When As2 P1 Sn2 Sr2 (space group C2/m) is calculated with r2SCAN+rVV10, the reflection dip wavelength λ_dip is 670 nm and the R at the reflectance dip is 34 %.

When Mo1 Zn13 (space group C2/m) is calculated with r2SCAN, the reflection dip wavelength λ_dip is 690 nm and the R at the reflectance dip is 58 %.

We ran r2SCAN on Nb5 Ta7 (space group Immm) and found that its reflection dip wavelength λ_dip is 570 nm and its R at the reflectance dip is 41 %.

We ran r2SCAN+rVV10 on Ag2 Br9 Cs3 Pb1 (space group P3̄m1) and found that its reflection dip wavelength λ_dip is 460 nm and its R at the reflectance dip is 5 %.

We ran r2SCAN on Ag5 Ge2 O6 (space group P3̄1m) and found that its reflection dip wavelength λ_dip is 580 nm and its R at the reflectance dip is 16 %.

When Bi2 Sb1 Zr3 (space group Cmcm) is calculated with r2SCAN+rVV10, the reflection dip wavelength λ_dip is 440 nm and the R at the reflectance dip is 45 %.

When In1 Ni3 Zn2 (space group P4/mmm) is calculated with r2SCAN, the reflection dip wavelength λ_dip is 420 nm and the R at the reflectance dip is 30 %.

We ran r2SCAN+rVV10 on Bi2 Mg1 Sr1 (space group I4/mmm) and found that its reflection dip wavelength λ_dip is 690 nm and its R at the reflectance dip is 21 %.

When Al1 P1 Pd5 (space group P4/mmm) is calculated with r2SCAN, the reflection dip wavelength λ_dip is 720 nm and the R at the reflectance dip is 61 %.

When Ge4 Mn4 Y1 Zr1 (space group P4/mmm) is calculated with r2SCAN, the reflection dip wavelength λ_dip is 510 nm and the R at the reflectance dip is 44 %.

When Ca1 Ga1 Ni2 (space group R3̄m) is calculated with r2SCAN, the reflection dip wavelength λ_dip is 550 nm and the R at the reflectance dip is 46 %.

When Au2 Sb3 (space group R3̄m) is calculated with r2SCAN, the reflection dip wavelength λ_dip is 720 nm and the R at the reflectance dip is 79 %.